Calculated properties

HSE12 gives a (110) film of TaPt (thickness ≈ 9 Å, indexed as {11-22} in the underlying hexagonal cell, Pd substituted for the outermost Pt) a calculated Eg of 0.0 eV.
r2SCAN gives Sr-site La in SrAg₃Al₂ (space group No. 191) (16.7% La substitution) a DOS near EF (about ±0.4 eV) of 0.448 states/eV per atom.